Q: What does DFT (r2SCAN) give for monoclinic Ti8AlSn2 (C2/m, No. 12)?
A: The mean Bader basin volume (Ti) is 15.0 Å³, the mean Bader basin volume (Al) is 20.4 Å³ and the mean Bader basin volume (Sn) is 28.1 Å³.

Q: What does DFT (r2SCAN) give for orthorhombic IrPtZnGa (Pmmm, No. 47)?
A: The mean Bader basin volume (Ir) is 18.1 Å³, the mean Bader basin volume (Pt) is 18.0 Å³, the mean Bader basin volume (Zn) is 9.7 Å³ and the mean Bader basin volume (Ga) is 10.3 Å³.

Task: estimate the DFT (r2SCAN) result for cubic Rb2NaIrH6 (Fm-3m, No. 225).
Answer: mean Bader basin volume (Rb) 25.8 Å³, mean Bader basin volume (Na) 10.9 Å³, mean Bader basin volume (Ir) 20.3 Å³ and mean Bader basin volume (H) 10.0 Å³

Q: What does r2SCAN+rVV10 give for tetragonal Rb2PdI2Br4 (I4/mmm, No. 139)?
A: The mean Bader basin volume (Rb) is 30.0 Å³, the mean Bader basin volume (Pd) is 16.2 Å³, the mean Bader basin volume (I) is 40.5 Å³ and the mean Bader basin volume (Br) is 35.8 Å³.

Q: What does DFT (r2SCAN) give for tetragonal Ti3CrCo2 (P4/mmm, No. 123)?
A: The mean Bader basin volume (Ti) is 10.3 Å³, the mean Bader basin volume (Cr) is 17.0 Å³ and the mean Bader basin volume (Co) is 16.9 Å³.

Task: estimate the DFT (r2SCAN) result for monoclinic La4N2S3 (C2/c, No. 15).
Answer: mean Bader basin volume (La) 21.6 Å³, mean Bader basin volume (N) 17.1 Å³ and mean Bader basin volume (S) 31.1 Å³

Task: estimate the r2SCAN+rVV10 result for trigonal ordered Mg0.5Cd0.5Te (P3m1, No. 156).
Answer: mean Bader basin volume (Mg) 7.7 Å³, mean Bader basin volume (Cd) 24.2 Å³ and mean Bader basin volume (Te) 52.0 Å³

Q: What does DFT (r2SCAN) give for rhombohedral Cr2(CN2)3 (chromium carbodiimide) (R-3c, No. 167)?
A: The mean Bader basin volume (Cr) is 8.2 Å³, the mean Bader basin volume (C) is 5.9 Å³ and the mean Bader basin volume (N) is 14.6 Å³.

Q: What does DFT (r2SCAN) give for monoclinic BiCuMgS3 (P2_1/m, No. 11)?
A: The mean Bader basin volume (Bi) is 21.5 Å³, the mean Bader basin volume (Cu) is 12.0 Å³, the mean Bader basin volume (Mg) is 5.8 Å³ and the mean Bader basin volume (S) is 26.9 Å³.

Q: What does DFT (r2SCAN) give for monoclinic Na2Cu2Se3 (C2/m, No. 12)?
A: The mean Bader basin volume (Na) is 9.4 Å³, the mean Bader basin volume (Cu) is 14.0 Å³ and the mean Bader basin volume (Se) is 32.5 Å³.

Q: What does DFT (r2SCAN) give for tetragonal BaAu4Zn2 (I4/mmm, No. 139)?
A: The mean Bader basin volume (Ba) is 21.8 Å³, the mean Bader basin volume (Au) is 22.6 Å³ and the mean Bader basin volume (Zn) is 14.2 Å³.

Q: What does DFT (r2SCAN) give for cubic Mg3TiCo2 (Fd-3m, No. 227)?
A: The mean Bader basin volume (Mg) is 7.7 Å³, the mean Bader basin volume (Ti) is 12.4 Å³ and the mean Bader basin volume (Co) is 30.8 Å³.